Computed values

## TaSi2 [P6222], Mn on Ta's site at the stacking fault on (0001), with a shift of 1/6[2-1-10]
PBEsol on r2SCAN geometries results
remark: not checked against measurements; this method finds another magnetic state
segregation energy (on the site nearest the fault plane, negative if bound): 0.297 eV
segregation energy (on the lowest site near the fault, negative if bound): -0.078 eV

## H-terminated Ge(111) (one H per surface Ge atom), etch step (*Ge)SiH2Cl + HF(g) + H2O(g) → *GeH + H2O(g) + SiH2ClF(g) (HF breaking the last Si-Ge back bond, with H2O as the proton's relay), 1.25 nm² surface cell
HSE06-D3(BJ)//r2SCAN+rVV10 results
remark: not checked against measurements
co-adsorption energy of both molecules before reaction (negative if bound): -0.76 eV
reaction energy (from the separated reactants to the separated products): -0.66 eV
reaction energy (from the separated reactants to the adsorbed products, before desorption): -1.19 eV
desorption energy of both gaseous products: 0.53 eV

## MgO(100) with 2 Cl substituted for each O at 5.7 per nm², from the bare surface, recoil ejection of Mg from the surface, one trajectory with 11.52 eV imparted along the outward normal to Mg lying 1.42 Å below the uppermost atom and held to the surface by 6 Mg-Cl bonds, 1.41 nm² surface cell at 0 K
r2SCAN molecular dynamics results
kinetic energy of the Mg along the normal (at 125.96 fs): 0.84 eV

## β-Si3N4(0001) with 6.0 NH2/nm² and 6.0 NH/nm², band of the rock of NH2 bonded to two Si (one mode per cell) at the reacting site before the step N-MoF5* + NH3 → N-MoF4(NH2)* + HF (earlier: MoF6 binds at N-H and loses F as HF; one surface proton had also moved), cell area 1.5 nm²
DFT (PBEsol) results
remark: not checked against measurements; rough, from few k-points
infrared intensity (per cell, summed over both in-plane directions): 34 km/mol

## reaction Ru(acac)2(CO)2* + H* → Ru(acac)(CO)2* + Hacac* on Ru(10-15), Hacac: acetylacetone (enol), acac: acetylacetonate
RPBE//rev-vdW-DF2 results
remark: this method puts whole depositions too far uphill
reaction energy (each species adsorbed separately): -1.82 eV

## cleavage of the Si-N bond in Si(NH2)F2-NHSiH3 (Si3N4 cluster model) by aqueous F⁻ in the presence of NH4⁺, 3 more waters included explicitly, 1 mol dm⁻³ etchant with its components already associated, proceeds associatively
r2SCAN-D4/SMD//B3LYP-D4 results
remark: this method missed its lab check; probably overstates the barrier, as another protonated group would leave first; ωB97M-V's Si-N barriers are far below those from measured etch rates
Gibbs energy barrier at 25 °C (largest rise from the reactants or any minimum reached first): 28.4 kJ/mol
log10 of the Eyring rate per bond in s⁻¹ (25 °C, 1 mol/L of preassociated etchant): 7.8

## the reaction NH3* → NH2* + H* on Ir(211) precovered with 1.6 acac per nm², 1.82 nm² cell, acac: acetylacetonate
harmonic transition-state theory on r2SCAN+rVV10//rev-vdW-DF2 results
remark: the same calculation in rev-vdW-DF2 missed its lab check on clean surfaces' barriers; the layer has a lower arrangement that the search missed; counts from the reactant's rearranged layer; the search may have missed a lower arrangement of the layer
log10 of the backward rate constant in s⁻¹ (300 °C, per site at unit coverages): -1.1

## silicon [Fd-3m], Ni on Si's site at the Frank partial of vacancy type, Burgers vector 1/3⟨111⟩, line along ⟨110⟩, fault plane (111), core structure: 5/7 ring, with every atom fourfold, one defect per 15.4 Å of line
DFT (r2SCAN) results
remark: this method missed its lab check
binding energy to the dislocation (positive if they attract, Fermi level 0.15 eV above the valence band): 1.92 eV
binding energy to the dislocation (positive if they attract, Fermi level 0.54 eV above the valence band): 1.85 eV

## R3m InGaZnO4 with Sr substituted for 6.25% of the Zn atoms (7.7×10²⁰ cm⁻³), crystalline, Ga and Zn in distinct layers, ordered neutral dopants, lattice constants fixed at pristine r2SCAN values, dopant site symmetry m, SOC neglected
TASK on r2SCAN geometries results
remark: not checked against measurements
dopant scattering potential for electrons (rms matrix element times cell volume, between states 0.60 Å⁻¹ apart and 1.09 eV from the band edge): 32 eV Å³

## 2H-aluminum nitride, point defect Mn_Al, charge 0, spin 2, about C3v symmetry, nucleus: Al with 4 N at 1.86 to 1.90 Å, 3.13 Å from the atom with the most spin, mean of 6 alike
hybrid DFT (HSE06) results
remark: the isotropic part lacks core polarization
isotropic ²⁷Al hyperfine coupling a: 4.40 MHz
axial ²⁷Al hyperfine coupling b (A∥ = a + 2b): 0.68 MHz

## monoclinic zirconia [P21/c], nearest-neighbor Ti_Zr–Ca_Zr pair, charge -1, spin 1/2, about C1 symmetry, nucleus: O with 3 Zr at 2.05 to 2.18 Å, 2.76 Å from the atom with the most spin
r2SCAN on HSE06 geometries results
remark: this charge is never the stable one; in a test radical the isotropic part was over 25% off the all-electron value
isotropic ¹⁷O hyperfine coupling a: -3.62 MHz
axial ¹⁷O hyperfine coupling b (A∥ = a + 2b): -3.76 MHz

## amorphous InGaZnO_x (In/Ga/Zn molar ratio 2/1/3), Zn atom (neighbours O at 1.91, 1.93, 1.99 and 2.01 Å; nearest metal Zn at 2.95 Å; 3.49 Å from the defect) at an O vacancy (charge +2; the missing O was bonded to 2 In and 2 Zn; nearest metals Zn at 1.8 Å, In at 2.6 Å, Zn at 2.6 Å, In at 2.7 Å and In at 3.4 Å)
HSE06 on r2SCAN geometries results
remark: such values missed their lab check; a learned potential made the glass; includes a lasting rearrangement of the glass
quadrupole coupling C_Q of ⁶⁷Zn: -22.6 MHz
field-gradient asymmetry η: 0.30